Computed values

Formula, System, Method, Remark, Stable charge across the gap of amorphous InGaZn4O7 [e]
Al-on-Zn substitutional defect near the amorphous Al2O3/amorphous InGaZn4O7 heterointerface, "distance to interface 2 = 3.8 Å, in a-InGaZn4O7, O coordination number 5", r²SCAN, one site in one model; shallow levels aren't counted, 1